Computed values

4H-silicon carbide, P_C–Cl_C complex, 4H polytype, charge 0, Cs symmetry, local vibrational mode: the 3rd highest of 3, in a phonon gap
functional: DFT (r2SCAN)
kinetic energy distribution (KED) fraction for the P atom in the defect: 0.45
mode KE fraction on one Si at 2.12 Å from defect P (higher of 2 values): 0.24
mode KE fraction on one Si at 2.12 Å from defect P (lower of 2 values): 0.20
inclination to the c axis of the motion of the phosphorus atom in the defect: 87 °

wurtzite gallium nitride (space group P63mc, No. 186), Na_Ga, charge -1, Cs but nearly C3v symmetry, local vibrational mode: the 4th highest of 8, mostly of atoms other than the defect's Na
functional: DFT (r2SCAN)
remark: may lie within the host's longitudinal optical band
KE(N)/KE(mode) for N at 2.19 Å from defect Na (higher ratio of 2 such atoms): 0.38
fraction of the mode's kinetic energy on an N atom 2.19 Å from the defect's Na (smaller fraction of 2 such atoms): 0.24
fraction of the mode's kinetic energy on one N atom 2.20 Å from the defect Na atom: 0.08